Simulation summary

Formula; Case; Method; Remark; Result
clean W(110); "reaction Hthd → C11H19O2* + H* (in which further bonds part too; Hthd = 2,2,6,6-tetramethyl-3,5-heptanedione (enol)), 1.48 nm² surface unit cell"; r²SCAN+rVV10; "not checked against measurements; other bonds change too"; ΔE, separated reactants → adsorbed products -3.73 eV
otherwise clean GaN(112̄0) surface; "reaction H2(g) + C2H5* → H* + C2H6(g) (exchange with a surface group; the molecule's H atom bonds to the surface group's C atom, and the rest of the molecule stays on the surface) at a surface Ga atom, adjacent N-H group, surface supercell of 1.14 nm²"; RPBE//r²SCAN+rVV10; not checked against measurements; "binding energy before reaction (negative if bound) 0.06 eV; reaction energy with both reactants and products at infinite separation -0.47 eV; energy of reaction from isolated reactants to adsorbed products, before any product desorbs -0.24 eV; E_des (product) -0.22 eV"
diamond (carbon); Cu(C), charge -2, spin 1/2, about Cs symmetry, nucleus: C with 3 C at 1.48 to 1.50 Å and 1 Cu at 1.78 Å, 1.78 Å from the atom with the most spin, mean of 2 alike; HSE06; -; "isotropic ¹³C hyperfine coupling constant 6.64 MHz; ¹³C anisotropic hyperfine parameter b (A∥ = a + 2b) 7.35 MHz; spin-up minus spin-down electron count in the atom's Voronoi cell 0.053 electrons; spin-up minus spin-down s occupation in the atom's PAW sphere 0.002 electrons; site-projected net spin of p character (PAW sphere) 0.033 electrons"
anatase TiO₂ supercell of 16 formula units with 2 Sc and 1 W substituting for Ti; lowest-energy configuration found, relaxed to zero stress, space group P4̄m2, parent anatase axes with a ≤ b; LDA; "not checked against measurements; functionals give different space groups"; "lattice constant a 3.769 Å; lattice parameter b 3.769 Å; lattice parameter c 9.583 Å; unit-cell volume per formula unit (V/Z) 34.02 Å^3"
P21/c Hf₀.₅Zr₀.₅O₂ with N substituting on 3.12% of anion sites, charge-balanced by O vacancies at 1.56% site concentration; cell and ions relaxed to zero stress, single Hf₁₆Zr₁₆O₆₁N₂ SQS cell; GGA-PBEsol; -; "average clamped static dielectric constant 19.4; lowest eigenvalue of the clamped static dielectric tensor 16.4; middle principal static relative permittivity at fixed strain 20.2; maximum principal value of the clamped static dielectric tensor (constant strain) 21.6"
In-Ga-Zn oxide (amorphous, 1:1:4 metal atomic ratio); "O atom (bonded to 1 Ga and 2 Zn; 2.30 Å from the defect) at an O vacancy (charge +2; the missing O was bonded to 1 In and 3 Zn; nearest metals In at 1.6 Å, Zn at 2.5 Å, Zn at 2.5 Å, Zn at 2.7 Å and Ga at 3.0 Å)"; HSE06 on r²SCAN geometries; "such values missed their lab check; a learned potential made the glass"; ¹⁷O QCC (C_Q) 4.97 MHz
the gas-phase dissociation BaF2⁻ → BaF + F⁻; -; ωB97M-V//ωB97X-D3(BJ); not checked against measurements; dissociation energy at 0 K 3.21 eV
4H-SiC:Bi (P63mc, [Bi] = 1.0×10²¹ cm⁻³, 2.08% of Si sites); neutral dopant in a periodic supercell, quasi-cubic site with 4 C neighbors, undoped r2SCAN lattice parameters, 3m site symmetry, without SOC; r²SCAN; "not checked against measurements; another form is close in energy, and other methods may prefer it; its carriers are neither clearly free nor bound"; "ΔE_VBM (doped minus undoped, host cores aligned) -0.025 eV; fraction of spectral weight preserved at the valence band edge 97 %; VBM weight on Bi 0.7 %; VBM exchange splitting ΔE_ex (minority − majority) 0.003 eV; host-core-aligned shift of the conduction band minimum (CBM) with doping -0.095 eV; band-unfolding weight of the CBM state 94 %"
t-ZrO₂:Bi (P42/nmc) with 12.5% Bi on the cation sublattice and 3.12% charge-compensating V_O on the O sublattice; cell and ions relaxed to zero stress, single Zr₂₈Bi₄O₆₂ SQS cell; HSE06 on r²SCAN+rVV10 geometries; not checked against measurements; "E_HOMO − E_HOMO(polar Pca2_1 phase), anion-aligned -0.27 eV; E_CBM − E_CBM(polar Pca21 phase), aligned at the anions 0.51 eV"
Si(CH3)(N(C(CH3)(NCH(CH3)2))(CH(CH3)2)) adsorbed on Co(0001); -; rev-vdW-DF2; this method missed its lab check; reaction energy of formation from gaseous CH₄, SiH₄, NH₃ and H₂ 4.64 eV
otherwise H-covered Si(001)-2×1; reaction Si2H6(g) → Si2H5* + H* (dissociative adsorption) at neighbouring atoms of two dimers in one row (bare Si and bare Si), 2.36 nm² cell; HSE06-D3(BJ)//r²SCAN+rVV10; not checked against measurements; "binding energy before reaction (negative if bound) -0.50 eV; reaction energy from separated reactants to product -2.82 eV"
gaseous P(NH2); name: amidophosphorus; r²SCAN-D4//ωB97X-D3(BJ); "the singlet is spin-contaminated, so the true gap may differ much; a ground state's spin is unsure"; singlet energy relative to the triplet (without ZPE) 0.05 eV